First-principles data

4-layer MoSe2 with AbA CaC AbA BcB stacking (sites labeled bottom to top, uppercase for anions and lowercase for cations) was studied in r2SCAN+rVV10 (remark: not checked against measurements), where its proportion of the conduction-band-edge state localised in layer 1 from the bottom equals 16 %, its proportion of the conduction-band-edge state localised in layer 2 from the bottom equals 46 %, its proportion of the conduction-band-edge state localised in layer 3 from the bottom equals 30 % and its proportion of the conduction-band-edge state localised in layer 4 from the bottom equals 8 %.

Within rev-vdW-DF2 with spin-orbit coupling, a 4-layer stack of H-MoTe2 in AbA CaC BcB CbC stacking (sites lettered from the bottom, anions in capitals) (remark: not checked against measurements) is found to have a proportion of the conduction-band-edge state localised in layer 1 from the bottom of 5 %, a proportion of the conduction-band-edge state localised in layer 2 from the bottom of 21 %, a proportion of the conduction-band-edge state localised in layer 3 from the bottom of 47 % and a proportion of the conduction-band-edge state localised in layer 4 from the bottom of 27 %.

Within rev-vdW-DF2 with spin-orbit coupling, a 4-layer stack of BN in Ab Bc Ab Bc stacking (sites labeled bottom to top, uppercase for anions and lowercase for cations) (remark: not checked against measurements) is found to have a proportion of the conduction-band-edge state localised in layer 1 from the bottom of 8 %, a proportion of the conduction-band-edge state localised in layer 2 from the bottom of 49 %, a proportion of the conduction-band-edge state localised in layer 3 from the bottom of 29 % and a proportion of the conduction-band-edge state localised in layer 4 from the bottom of 13 %.

AbA/CaC/AbA/BaB-stacked 4-layer MoS2 (sites labeled bottom to top, uppercase for anions and lowercase for cations) was studied in r2SCAN+rVV10 (remark: not checked against measurements), where its proportion of the conduction-band-edge state localised in layer 1 from the bottom equals 0.00 %, its proportion of the conduction-band-edge state localised in layer 2 from the bottom equals 100 %, its proportion of the conduction-band-edge state localised in layer 3 from the bottom equals 0.00 % and its proportion of the conduction-band-edge state localised in layer 4 from the bottom equals 0.00 %.

Within HSE06 on r2SCAN+rVV10 geometries, a 4-layer stack of GaSe in AbbA BccB AbbA BccB stacking (sites lettered from the bottom, anions in capitals) (remark: not checked against measurements) is found to have a proportion of the conduction-band-edge state localised in layer 1 from the bottom of 20 %, a proportion of the conduction-band-edge state localised in layer 2 from the bottom of 32 %, a proportion of the conduction-band-edge state localised in layer 3 from the bottom of 31 % and a proportion of the conduction-band-edge state localised in layer 4 from the bottom of 18 %.

a 4-layer stack of WSi2N4 in AbBcBbA BcCaCcB CaAbAaC AbBcBbA stacking (sites labeled bottom to top, uppercase for anions and lowercase for cations) was studied in r2SCAN+rVV10 (remark: not checked against measurements), where its proportion of the conduction-band-edge state localised in layer 1 from the bottom equals 0.00 %, its proportion of the conduction-band-edge state localised in layer 2 from the bottom equals 0.00 %, its proportion of the conduction-band-edge state localised in layer 3 from the bottom equals 0.00 % and its proportion of the conduction-band-edge state localised in layer 4 from the bottom equals 100 %.

a 4-layer stack of InSe in AbbA BccB CaaC BccB stacking (sites labeled bottom to top, uppercase for anions and lowercase for cations) was studied in HSE06 on r2SCAN+rVV10 geometries (remark: not checked against measurements), where its proportion of the conduction-band-edge state localised in layer 1 from the bottom equals 18 %, its proportion of the conduction-band-edge state localised in layer 2 from the bottom equals 31 %, its proportion of the conduction-band-edge state localised in layer 3 from the bottom equals 32 % and its proportion of the conduction-band-edge state localised in layer 4 from the bottom equals 19 %.

a 4-layer stack of WSe2 in AbA BcB CbC BaB stacking (sites lettered from the bottom, anions in capitals) was studied in HSE06 on r2SCAN+rVV10 geometries (remark: not checked against measurements), where its proportion of the conduction-band-edge state localised in layer 1 from the bottom equals 18 %, its proportion of the conduction-band-edge state localised in layer 2 from the bottom equals 38 %, its proportion of the conduction-band-edge state localised in layer 3 from the bottom equals 35 % and its proportion of the conduction-band-edge state localised in layer 4 from the bottom equals 9 %.